Calculated properties

compound  symmetry  system  functional  lattice constant a [Å]  density [g/cm³]  mean distance to the nearest neighbour [Å]  shortest distance from Nb to its first shell of neighbours [Å]  longest distance from Nb to its first shell of neighbours [Å]  strain normal to the (111) plane [%]
K3NaNb4O12  Im-3m  -3.6% biaxial strain in the (111) plane  DFT (r2SCAN)  7.865  4.820  2.115  1.966  1.967  3.157